First-principles data

Task: estimate the DFT-PBEsol result for In1 Ni5 (Cmmm).
Answer: length of lattice vector a 3.637 Å, cell parameter along the b axis 10.74 Å, length of lattice vector c 3.611 Å, ρ 9.615 g/cm³, avg. NN distance r_NN 2.467 Å and minimum distance between any two atoms 2.417 Å

Q: What does PBEsol+D3(BJ) give for Al2 K2 S1 Se1 Te2 (C2) (remark: doubtful: it relaxed to a cell whose proportions differ from the given one's by over 8%)?
A: The E_form is -1.0 eV per atom.

Task: estimate the DFT-PBEsol result for F substituting for O (site 4 of 8) in Ca3LaTi4O12 (Pm) (1 in 24).
Answer: substitution energy E_sub 0.4 eV

Q: What does HISS give for Cs2 Ni3 S4(110) surface (Fmmm) (d_slab = 10.1 Å)?
A: The magnetic moment is 0.1 Bohr magnetons per atom.

Q: What does PET-OMat-S (machine-learned potential) give for Co2 Ni5 Pd1 (R3m)?
A: The cell volume per atom is 11 Å³/atom.

Task: estimate the r2SCAN+rVV10 result for Mo1 S1 Te3 W1 (P21/m).
Answer: mean spacing of neighbouring layers 7.030 Å

Q: What does hybrid DFT (HSE06) give for Br substituting for F in PdPbF6 (R-3) (1 in 24)?
A: The substitution energy E_sub is 1.8 eV.

Task: estimate the r2SCAN+SOC result for Mo1 Nb1 W3(010) surface (Fmm2) (d_slab = 6.7 Å).
Answer: density of states within about 0.2 eV of the Fermi energy 0.897 states/eV per atom